[r²SCAN+SOC + Boltzmann transport] YIr2Si2 in I4/mmm (remark: the same calculation in r2SCAN missed its lab check): phonon-limited electrical resistivity along a at 673 K = 56.4 micro-ohm cm, ρc(673 K), phonon-limited = 25.9 micro-ohm cm, phonon-limited electrical resistivity at 673 K, averaged over directions = 40.5 micro-ohm cm
[rev-vdW-DF2] tungsten adatom defect on an unsupported 2H-WS2 monolayer with 2% in-plane biaxial tensile strain (remark: the same atoms are lower as another defect; not checked against measurements): E^f[D^0] with bcc W as the W reservoir = 5.73 eV, energy of formation when neutral, tungsten-rich environment = 5.73 eV, energy of formation when neutral, sulfur-rich environment = 8.18 eV